DFT results

* HfZrO4 (Pc), F on O's site next to Si on Hf's site, polar orthorhombic phase, Hf and Zr in alternate (001) planes, charge 0, spin 1/2, on the O site with 2 Hf and 1 Zr at a mean 2.11 Å, about C1 symmetry, nucleus: Zr with 7 O at 2.10 to 2.29 Å, 3.3 Å from the atom with the most spin: r2SCAN on HSE06 geometries (remark: this charge is never the stable one) CQ(⁹¹Zr) 18.6 MHz, ∫(ρ↑ − ρ↓) dV over the atom's Voronoi cell 0.009 electrons
* m-O2Zr, nearest-neighbor N(O)–N(O) pair, charge -1, spin 1/2, on the O site with 4 Zr at a mean 2.21 Å and the O site with 4 Zr at a mean 2.21 Å, about Ci symmetry, nucleus: Zr with 5 O at 2.07 to 2.30 Å and 2 N at 2.12 to 2.26 Å, 2.12 Å from the atom with the most spin, mean of 2 alike: r2SCAN on HSE06 geometries (remark: this charge is never the stable one; the sign means little, as η is near 1) CQ(⁹¹Zr) 30.3 MHz